{"formula": "cobalt disilicide (CoSi2)", "sg": "Fm-3m, cubic", "case": "randomly distributed C interstitials, 5.8 per 100 lattice sites, begun on the site that a DFT search chose", "xc": "GGA-PBEsol", "remark": "the interstitials may not be on their most stable site", "density of states at the Fermi level [states/(eV atom)]": 0.28}
{"formula": "tungsten monocarbide (WC)", "sg": "P-6m2, hexagonal", "case": "freestanding 0.71 nm (0001) film, 5 atomic layers, both faces W-terminated, with 6.8 F atoms/nm² adsorbed in an ordered layer on the top face", "xc": "PBEsol + non-self-consistent spin-orbit coupling on rescaled r2SCAN geometries", "electronic density of states D(EF) per atom of the conducting material [states/(eV atom)]": 0.428}
{"formula": "molybdenum (Mo)", "sg": "Im-3m, cubic", "case": "Pd randomly substituted for Mo, 3.0 per 100 lattice sites", "xc": "r2SCAN on PBEsol geometries", "density of states at the Fermi level [states/(eV atom)]": 0.58}
{"formula": "NbSi2", "sg": "P6222", "case": "free-standing 1.13 nm thick (10-11) film, 29 atomic layers, both faces Si-terminated and cut 0.67 Å above the next Si layer", "xc": "PBEsol on rescaled r2SCAN geometries", "remark": "partly reconstructed from the ideal cut", "density of states at the Fermi level [states/(eV atom)]": 0.345}
{"formula": "CuAl", "sg": "C2/m, monoclinic", "case": "Cl randomly substituted for Cu, 6.0 per 100 lattice sites, or 12% of the Cu sites", "xc": "r2SCAN on PBEsol geometries", "remark": "the lattice partly rebuilt itself on relaxing", "density of states at the Fermi level [states/(eV atom)]": 0.23}
{"formula": "amorphous Ru60Mo15N25 (a-Ru60Mo15N25)", "case": "melt-quenched", "xc": "LDA on PBEsol geometries", "remark": "a learned potential made the glass", "density of states at the Fermi level [states/(eV atom)]": 0.75}
{"formula": "Al3Ir", "sg": "P6_3/mmc, hexagonal", "case": "freestanding 0.43 nm (11-20) film, 2 atomic layers", "xc": "PBEsol on rescaled r2SCAN geometries", "density of states at the Fermi level [states/(eV atom)]": 0.390}
{"formula": "copper dialuminide (CuAl2)", "sg": "I4/mcm, tetragonal", "case": "Ir randomly substituted for Cu, 2.9 per 100 lattice sites, or 9% of the Cu sites", "xc": "LDA on PBEsol geometries", "density of states at the Fermi level [states/(eV atom)]": 0.34}
{"formula": "Cu2Al3", "sg": "P-3m1, trigonal", "case": "random vacancies on the Cu sublattice, 6.0 per 100 lattice sites, or 15% of the Cu sites", "xc": "r2SCAN on PBEsol geometries", "density of states at the Fermi level [states/(eV atom)]": 0.23}
{"formula": "Ru2Al3", "sg": "I4/mmm", "case": "free-standing 1.09 nm thick (110) film, 5 atomic layers", "xc": "r²SCAN", "density of states at the Fermi level [states/(eV atom)]": 0.407}
{"formula": "copper (Cu)", "sg": "Fm-3m, cubic", "case": "Ti randomly substituted for Cu, 5.8 per 100 lattice sites", "xc": "r2SCAN on PBEsol geometries", "density of states at the Fermi level [states/(eV atom)]": 0.40}
{"formula": "platinum dialuminide (PtAl2)", "sg": "Fm-3m, cubic", "case": "freestanding 1.67 nm (100) film, 11 atomic layers, both faces Al-terminated", "xc": "r²SCAN", "density of states at the Fermi level [states/(eV atom)]": 0.331}